DFT results

- AuZn$_5$(10-10) (#189), 8.2 Å film: r2SCAN meta-GGA surface energy σ 0.97 J/m²